{"formula": "the aqueous cleavage of the Ge-O bond of Ge(OH)3-OSiH3 (a cluster model of SiGe's oxide) by water", "case": "6 further explicit waters, in pure water, associative path", "xc": "ωB97M-V/C-PCM//B3LYP-D4", "remark": "this method missed its lab check; in ωB97M-V/SMD it lies below a neighboring minimum, so is no barrier from that side", "ΔG_TS1 relative to the sum of the isolated reactants (Ge–O bond making, T = 25 °C) [kJ/mol]": 21.3, "Gibbs energy ΔG of transition state 2 (transfer of hydrogen) relative to the infinitely separated reactants at 25 °C [kJ/mol]": 31.8}
{"formula": "α-aluminum(III) oxide", "sg": "R-3c", "case": "interstitial silver, N↑ − N↓ equivalent to 0 μB at q = +1 and 1 μB at q = 0", "xc": "r2SCAN", "remark": "the same atoms are lower as another defect; one charge is never the lowest (negative U); such values missed their lab check", "lattice relaxation energy in charge state +1, starting from the relaxed structure of charge state 0 [eV]": 1.53, "dimensionless Huang–Rhys coupling constant S for the defect relaxing in charge state +1 from its charge 0 geometry": 47, "energy of the effective phonon mode at charge +1, 1D configuration coordinate for the +1/0 transition [meV]": 26, "energy of the effective phonon mode at charge 0, 1D configuration coordinate for the +1/0 transition [meV]": 32, "FWHM at 0 K of the luminescence from hole capture by a centre of charge 0 [eV]": 0.61}
{"formula": "gas-phase dissociation Y(NEtMe)2(OH)⁺ (rearranged) → Y(NEtMe)(OH)⁺ (rearranged) + NEtMe", "xc": "ωB97M-V//ωB97X-D3(BJ)", "remark": "not checked against measurements", "reaction energy for dissociation at 0 K [eV]": 1.97}
{"formula": "adsorbate-free Pd(111) surface", "case": "ordered monolayer of the carboxylic acid C5H10O2 (R-COOH → RCOO* + ½ H2, R = butyl)", "xc": "optB88-vdW on rev-vdW-DF2 geometries", "remark": "not checked against measurements; r2SCAN+rVV10's magnetism here may be an artefact; a small difference, which magnifies errors", "differential reaction energy per molecule from 3.81 to 4.36 molecules/nm² (negative = favorable) [eV]": -1.0, "differential reaction energy per molecule from 4.36 to 5.09 molecules/nm² (negative = favorable) [eV]": -0.2}
{"formula": "N vacancy near the SiO2/Al0.25Ga0.75N interface, polar faces of Al0.25Ga0.75N", "case": "3.9 Å into the Al0.25Ga0.75N from interface 1, the metal face, (0001), of Al0.25Ga0.75N against SiO2, at a site bonded to 2 Al + 2 Ga", "xc": "HSE06", "remark": "one site in one model; a metastable level; includes a wider rearrangement of the stack; not converged with the cell's size; an unsure charge correction; this method missed its lab check", "vertical charge transition level above the Al0.25Ga0.75N VBM (charge +3 → +2) [eV]": 1.74, "Franck-Condon relaxation energy in charge state +2 after the vertical transition from +3 [eV]": 1.08, "vertical charge transition level above the Al0.25Ga0.75N VBM (charge +2 → +3) [eV]": -0.34, "Franck-Condon relaxation energy in charge state +3 after the vertical transition from +2 [eV]": 1.01, "total mass-weighted displacement, +3/+2 [amu^½ Å]": 3.9}
{"formula": "Si(111), with one Cl on each top Si atom", "case": "one impact of a neutral 25 eV Ar atom, incident along the normal, aimed at a point 0.1 Å from the highest Si atom, on a line that passes 0.10 Å from Cl 2.1 Å above the top and 0.10 Å from Si at the top, slab at 0 K", "xc": "r2SCAN", "remark": "not checked against measurements; one trajectory, not a mean", "post-impact energy of the relaxed slab and all species leaving it, kinetic energy excluded, with respect to the original slab and the isolated projectile [eV]": 7.14}
{"formula": "wurtzite GaN", "sg": "P63mc", "case": "interstitial Ni, neutral, 1e20 defects/cm³, averaged over directions", "xc": "PBEsol (partly with r²SCAN force constants) + T-matrix and Boltzmann transport", "remark": "the same calculation in r2SCAN missed its lab check; rough, as an atom is too loosely held to be harmonic", "κL at 200 K [W/(m·K)]": 86.9, "κL at 400 K [W/(m·K)]": 62.6, "κL at 600 K [W/(m·K)]": 48.9}
{"formula": "O-covered Ir(111) at a coverage of 3.9 O atoms/nm², starting from the clean surface", "case": "reaction H2O(g) → O(surface) + H2(g), 0.76 nm² slab cell", "xc": "RPBE//r²SCAN+rVV10", "remark": "r2SCAN+rVV10 missed its lab check", "average reaction energy from zero to this coverage [eV]": 0.97}
{"formula": "elemental ruthenium", "sg": "P6_3/mmc", "case": "ordered Re-for-Ru substitution (1 per 16 Ru sites), P-6m2 Ru15Re cell, zero net charge, [0001] tensile loading, transverse and shear stresses relaxed", "xc": "r2SCAN", "tensile stress (true) at 1% extension [GPa]": 5.81, "tensile stress (true) at 2.5% extension [GPa]": 14.0, "tensile stress (true) at 5% extension [GPa]": 26.3, "tensile stress (true) at 7.5% extension [GPa]": 36.7, "tensile stress (true) at 8.8% extension [GPa]": 41.0, "tensile stress (true) at 10% extension [GPa]": 44.8}
{"formula": "Cu-site Zn at the symmetric tilt grain boundary with (112) boundary plane and [1-10] tilt axis in θ-CuAl2", "case": "site of lowest segregation energy, one solute atom per 0.83 nm²", "xc": "r2SCAN", "nearest Cu neighbour distance from the Zn solute [angstrom]": 2.44, "nearest Al neighbour distance from the Zn solute [angstrom]": 2.50, "net atomic charge of the Zn solute (Bader) [e]": -0.79, "volume of the Voronoi polyhedron around the Zn solute [Å³]": 14.7}
{"formula": "cubic titanium(III) nitride", "sg": "Fm-3m", "case": "solute In atoms, rich limits from the elemental reference phases or the onset of spontaneous vacancy formation, neglecting secondary compound phases", "xc": "optB86b-vdW on r²SCAN geometries", "remark": "not checked against measurements", "activation energy for interstitial diffusion at equilibrium under Ti-rich conditions, referenced to the most stable site [eV]": 10.50, "activation energy for interstitial diffusion at equilibrium under N-rich conditions, referenced to the most stable site [eV]": 13.02}
{"formula": "amorphous 1:1:2 indium-gallium-zinc oxide", "case": "Ga atom (bonded to 4 O; 3.17 Å from the defect) at an O vacancy with one H 3.1 Å away (charge -1; as H on metal; the missing O was bonded to 2 Ga and 1 Zn; the metals nearest to the vacant site are In at 1.8 Å, Zn at 2.1 Å, Ga at 2.7 Å, In at 3.0 Å and Ga at 3.1 Å)", "xc": "HSE06 on r²SCAN geometries", "remark": "such values missed their lab check; a learned potential made the glass; it may ionize in a larger cell; metals trap two of the electrons, and in HSE06 such forms are almost never as stable as charge +1", "C_Q (e²qQ/h) of ⁷¹Ga [MHz]": -12.9}
{"formula": "reaction of adsorbed Si2H6 with adsorbed I to give adsorbed SiH3SiH2 and adsorbed HI on Mo(321) pre-covered with 5.4 I atoms per nm²", "case": "slab cell with a surface area of 1.11 nm²", "xc": "r²SCAN+rVV10//rev-vdW-DF2", "remark": "not checked against measurements; the layer rearranges into a higher form than its reference, and a lower one may exist; an adsorbed state may be short-lived; it may split as it lands; an adsorbate has partly split", "energy of reaction with all species adsorbed separately [eV]": 0.38}
{"formula": "tetragonal (P42/nmc) HfO2 with La on 6.25% of the cation sites and H on 3.12% of the anion sites", "case": "stress-free, one quasi-random Hf30La2O62H2 cell", "xc": "r²SCAN+rVV10", "remark": "the tetragonal cell is distorted, and is tetragonal only on average", "CN_eff(La)": 7.8, "average bond length lav of La [angstrom]": 2.430, "CN_eff(Hf)": 6.7, "average bond length lav of Hf [angstrom]": 2.135, "CN_eff(O)": 3.3, "average bond length lav of O [angstrom]": 2.146}
{"formula": "ordered Hf0.5Zr0.5O2", "sg": "Pc", "case": "nitrogen–yttrium defect pair (N(O)–Y(Zr)), polar orthorhombic phase, Hf and Zr in alternate (001) planes, charge +1, at a 3-fold site of O, C1 symmetry, local vibrational mode: the only one, mainly a stretch of O-N", "xc": "RPBE at r²SCAN's lattice", "remark": "its lab check passed, but had no case like this", "harmonic wavenumber [cm⁻¹]": 1022}
{"formula": "SiH4* + Br* → SiH3* + HBr* over the Mo/Si-terminated (110) face of tetragonal MoSi2", "xc": "optB88-vdW//rev-vdW-DF2", "remark": "the same calculation in rev-vdW-DF2 missed its lab check; the top lies below the separated reactants or products", "ΔE‡ from the separately adsorbed reactants [eV]": 1.25}
{"formula": "zinc blende gallium monoarsenide", "sg": "F-43m", "case": "oxygen–silicon defect pair (O(As)–Si(Ga)), charge +1, spin 1/2, about C1 symmetry, nucleus: As with 4 Ga at 2.44 to 2.45 Å, 2.45 Å from the atom with the most spin", "xc": "HSE06", "remark": "this charge is never the stable one; the isotropic part lacks core polarization; in a test radical the isotropic part was over 25% off the all-electron value", "⁷⁵As isotropic hyperfine coupling constant a_iso [MHz]": 90.8, "⁷⁵As anisotropic hyperfine constant b (A∥ = a + 2b) [MHz]": 20.8}
{"formula": "gas-phase reaction SiCl(CH3)3 + PH3 → CH3Si(CH3)2PH2 + HCl", "xc": "ωB97X-D3(BJ)", "ΔSTS (298 K, 1 bar, singlet, step 1 of 2, vs. separated reactants) [J/(mol K)]": -153.9, "ZPE(TS) − ΣZPE(separated reactants) for step 1 of 2 on the singlet path [kJ/mol]": 8.6}
{"formula": "hexagonal carborundum", "sg": "P6_3mc", "case": "carbon on the silicon sublattice at the Si core of a basal 30° Shockley partial, 4H polytype, Burgers vector 1/3⟨1-100⟩, line along ⟨11-20⟩, glide plane (0001), core structure: glide set, with its core atoms paired along the line, one defect per 12.3 Å of line", "xc": "HSE06 on r²SCAN geometries", "remark": "the same calculation in r2SCAN missed its lab check in Si", "segregation energy to the dislocation with EF at VBM + 0.72 eV, sign chosen so that positive means attraction [eV]": 2.03, "segregation energy to the dislocation with EF at VBM + 2.96 eV, sign chosen so that positive means attraction [eV]": 1.60}
{"formula": "P on Ni's site in amorphous Ni50Zr50", "case": "mean over sites", "xc": "r2SCAN", "remark": "not checked against measurements; a learned potential made the glass; only 2 sites gave a value; sites were chosen for an easy hop of the host's atom", "dopant–vacancy pair binding energy, adjacent Ni vacancy, positive if attractive [eV]": 0.19, "migration energy for exchange with a neighbouring Ni vacancy [eV]": 1.12}
{"formula": "single Sb atom adsorbed at a close-packed step of Nb(110)", "xc": "transition-state theory on RPBE with PBEsol's prefactor", "remark": "the same calculation in r2SCAN+rVV10 missed its lab check on barriers; the slab's magnetism may be an artefact; the prefactor is assumed, and may be tenfold off", "exchange rate per path for step descent at 25 °C [s⁻¹]": 1.4, "exchange rate per path for step descent at 100 °C [s⁻¹]": 370, "exchange rate per path for step descent at 250 °C [s⁻¹]": 220000, "exchange rate per path for step descent at 400 °C [s⁻¹]": 7.6e+06}
{"formula": "hexagonal zirconium", "sg": "P6_3/mmc", "case": "migration of the fluorine interstitial, along the fastest axis, almost isotropic, HF and H2 partial pressures of 1 bar each, dilute-solution approximation, compound formation neglected", "xc": "r²SCAN+rVV10 + harmonic transition-state theory on rescaled r²SCAN geometries and vibrations", "remark": "not checked against measurements; beyond the dilute limit, so only a formal value", "log10 P (permeability in atoms/m/s, T = 100 °C)": 20.5, "log10 P (permeability in atoms/m/s, T = 400 °C)": 19.3, "log10 P (permeability in atoms/m/s, T = 800 °C)": 18.9}
{"formula": "H-covered InN(0001) surface", "case": "reaction GaCl3(g) + H* → GaCl2* + HCl(g) (exchange with a surface group; the molecule's Cl atom bonds to the surface group's H atom, and the rest of the molecule stays on the surface) at a surface In atom, 0.75 ML H coverage, 1.30 nm² surface cell", "xc": "RPBE//r²SCAN+rVV10", "remark": "not checked against measurements", "reactant adsorption energy (negative if bound) [eV]": -0.71, "ΔE_rxn from the separated reactants to the separated products [eV]": -0.52}
{"formula": "amorphous In-Zn oxide (In:Zn = 1:5)", "case": "Zn atom (bonded to 3 O; to 4 O without the defect; 2.32 Å from the defect) at interstitial H (charge -1; as a hydroxyl; nearest metals Zn at 2.2 Å, Zn at 2.3 Å, Zn at 2.4 Å, Zn at 2.4 Å and Zn at 2.5 Å)", "xc": "HSE06 on r²SCAN geometries", "remark": "such values missed their lab check; a learned potential made the glass; metals trap two of the electrons, and in HSE06 such forms are almost never as stable as charge +1; includes a lasting rearrangement of the glass", "⁶⁷Zn quadrupole coupling constant (C_Q) [MHz]": -19.6}